Formula	Symmetry	System	Method	Work function [eV]
Co2 In1 U2(201) slab	P4/mbm, tetragonal	Co-terminated, with U beneath	r2SCAN	3.10
Al8 Fe4 Y1(100) slab	I4/mmm, tetragonal	YAl4-terminated, with Al beneath	r2SCAN	4.20
C4 Ta3 Ti1(210) slab	Pm-3m, cubic	TiTaC2-terminated, with Ta2C2 beneath	r2SCAN	3.71
Ag3 Ga8 Y3(011) slab	Immm, orthorhombic	terminated by half a plane of Ga, with Ga and YAg beneath	r2SCAN	4.11
Ni5 P2(0001) slab	P63cm, hexagonal	terminated by 3 Ni, with P beneath	r2SCAN	4.38
Au1 In1 Pr1(0001) slab	P-62m, hexagonal	Pr3Au-terminated, with Au2In3 beneath	r2SCAN	2.85
CoBe5	F-43m	(100) surface, ending in half a plane of Be over 2 Be	r2SCAN	4.89
Ba2 O6 Ta1 Zr1(110) slab	Fm-3m, cubic	terminated by half a plane of O, with Ba2ZrTaO2 beneath	r2SCAN	3.56
BiMnO3	Pnma	(001) surface, ending in 2 O over O	r2SCAN	4.37
In1 La1 O1(100) slab	P4/nmm, tetragonal	terminated by half a plane of In1 La1 O1, with In1 La1 O1 beneath	r2SCAN	2.66
Ca5Au3	I4/mcm	(101) surface, ending in Ca over Ca and Au	r2SCAN	2.73
Al1 Cu1 La1 Ni1(10-11) slab	R3m, rhombohedral	Cu-terminated, with La beneath	r2SCAN	3.62